Computed values

Task: estimate the PBEsol result for a sheet of Sn2ScBiSb2Te8.
Answer: energy of mixing from SnBiSbTe4 and SnScSbTe4 as such sheets 2.555 meV/atom